Calculated properties

[HSE06@PBE] NaLiSbNbS6 (space group R3): theoretical VBM–CBM gap = 1.4 eV
[LDA] Bi2Sb2STe5 (space group Pm), +4.5% uniaxial strain along [100]: theoretical VBM–CBM gap = 0.0 eV
[HSE06@PBE] Ca2MgZn3O6 (space group R3), -1% biaxial strain in the (0001) plane: theoretical VBM–CBM gap = 3.4 eV
[LDA] Hf5C2N3 (space group R-3m), -1.5% biaxial strain in the (0001) plane: theoretical VBM–CBM gap = 0.0 eV
[HSE06@PBE] InGaAlN3 (space group Cc): theoretical VBM–CBM gap = 2.5 eV
[HSE06@PBE] RbInZr2O6 (space group I-42m), at 6 GPa: theoretical VBM–CBM gap = 3.3 eV
[rev-vdW-DF2] SnGeSe2 (space group Cmc21), +2.4% biaxial strain in the (100) plane: theoretical VBM–CBM gap = 0.4 eV
[HSE06] Al4PBi2Sb (space group Pmm2): theoretical VBM–CBM gap = 0.9 eV